Computed values

According to r²SCAN+rVV10, RuLa2CN2 in Immm (remark: the magnetic order is undecided) has a magnetization M of 0.00 μB per atom.
At the HSE06 level, ordered LiTa0.25Nb0.75O3 in R3 shows a HSE06 lattice thermal conductivity in the a direction at 300 K from the phonon BTE of 3.16 W/m·K, a κ_lat along the b axis at 300 K from the phonon Boltzmann equation in HSE06 of 3.16 W/m·K, a lattice thermal conductivity along the c axis at 300 K (BTE, HSE06) of 3.50 W/m·K, a cutoff MFP giving half of the total lattice thermal conductivity at 300 K by the BTE with the HSE06 hybrid functional of 16.9 nm, an average isotopically pure lattice thermal conductivity at 300 K (BTE, HSE06) of 3.28 W/m·K and a proportion of heat-carrying phonon scattering due to 4-phonon interactions at 300 K (Peierls-Boltzmann equation, HSE06 hybrid functional) of 6.4 %.
According to r²SCAN+rVV10, the (331) facet of ordered ScGa0.5Al0.5 in Fm-3m has a specific surface energy of 1.54 J m⁻².
At the PBEsol level, Mo5Nb6Hf in P3m1 shows a phonon-limited resistivity along the most conductive direction at 300 K of 12.25 uOhm cm, a resistivity anisotropy ρ_max/ρ_min of 1.15, a resistivity due to phonon scattering at 77 K, calculated with Ziman's formula of 1.74 uOhm cm, a phonon-limited temperature coefficient of resistivity α (300 K) of 0.369 % per K, a τ_Drude(300 K) of 9.3 fs and a plasma frequency (PBEsol) of 6.40 eV.
At the DD-r²SCANH level, TbPbF5 in P3m1 (remark: 4f levels left out) shows a calculated band gap of 6.95 eV.
According to r²SCAN+U, MoHf2O6 in P-1 has a mass density of 9.06 g cm⁻³ and a ΔE vs. competing phases of 76 meV/atom.
At the phonons alone in PBEsol, with the spins held in order, at 300 K level, L10 GaMn in P4/mmm (remark: relaxed again to a c axis 6% shorter than its try's) shows an intrinsic (phonon-limited) resistivity ρ at 300 K of 19.60 uOhm cm and a phonon-limited electron MFP at 300 K of 8.7 nm.
At the r2SCAN level, SnCu3 in P63/mmc shows a direction-averaged CLTE at 300 K (full QHA with r2SCAN) of 22.2 ppm/K and a fraction of the positive contribution to thermal expansion canceled by modes with negative Grüneisen parameters at 300 K (r2SCAN) of 0.00 %. Experimentally, SnCu3 (ε, orthorhombic, Cmcm) has a linear thermal expansion coefficient of 19 10⁻⁶/K.
At the r2SCAN level, Cu2Pb4Se5 in C2/m shows a formation energy of -0.49 eV per atom.
According to HSE06, HgB2Se2 in P-3m1 has a calculated band gap of 0.69 eV.
According to r2SCAN, Zr6Y2O15 in Amm2 has a mass density of 5.79 g cm⁻³ and an atomisation energy per atom of 7.43 eV per atom.
According to r2SCAN, LaCaSiI3 in P-3m1 has a width of the spectral range with hyperbolic behavior of 0.76 eV and a ratio of the two largest principal plasma energies (smaller/larger) of 0.97.
According to a photodiode's simulation (drift-diffusion, with HSE06's gap and AMSET on r²SCAN's bands), AgAsO3 in R-3 (wavelength: 355, thickness: 2000, diameter: 80, bias: 5, gap: HSE06, bands: semilocal) has a photodiode f_3dB of 3.48 GHz, a QE (λ = 355 nm) of 99 %, a η × f_3dB of 3.45 GHz and a photocurrent density at saturation of 298.9 A/cm².
According to r2SCAN, WSnBa2O6 in R3 has a magnetization M of 0.00 μB per atom.
At the r2SCAN level, Al4Ti in I4/m (no spin) shows a modulus of rigidity of 51.6 GPa and a Young modulus of 133 GPa.
According to r2SCAN, MgAg2SiTe4 in Pmn21 has a magnetization M of 0.00 μB per atom.
According to r2SCAN, BeInCl2 in P-4m2 has a magnetization M of 0.00 μB per atom.
According to r²SCAN+rVV10, CdSiAs2 (cadmium silicon arsenide) in P-42c has a calculated band gap of 0.17 eV. Experimentally, CdSiAs2 (chalcopyrite, I-42d) has a band gap of 1.55 eV (298 K, direct).
According to r2SCAN, Ga2In7Ni9 in P6/mmm has a magnetization M of 0.00 μB per atom.
At the r2SCAN level, Li2Ti3Pd2AuIn2Al in I-4m2 shows a formation energy of -0.50 eV per atom.
At the AMSET without the carriers' screening of phonons (r²SCAN's bands fitted to HSE06's, with spin-orbit coupling) level, PdZnO2 in P42/mmc (temperature: 900, bands: hse06, carriers: electrons, doping: 19) shows an AMSET electron drift mobility at T = 900 K of 4 cm² V⁻¹ s⁻¹, a second-best-axis μn at 900 K computed with AMSET of 4 cm² V⁻¹ s⁻¹, a relative contribution of polar optical phonons to electron scattering in the pure crystal at 900 K of 91 %, a 1/τ_POP (electrons, pure crystal, 900 K) of 314.5 per ps, a μe (n = 10¹⁹ cm⁻³, 900 K, AMSET) of 4 cm² V⁻¹ s⁻¹ and an electrical conductivity σ calculated with AMSET for 10¹⁹ cm⁻³ electron doping at 900 K of 6 S/cm.
At the r2SCAN level, eta-carbide-type Cu3Ti3O shows a modulus of rigidity of 83 GPa and a Young modulus of 215 GPa.
At the r²SCAN+rVV10 level, the (20-21) facet of Sc2SbTe in P63/mmc shows a specific surface energy of 0.96 J m⁻².
According to r2SCAN, Ga3Zr5 in P63/mcm has a magnetization M of 0.15 μB per atom.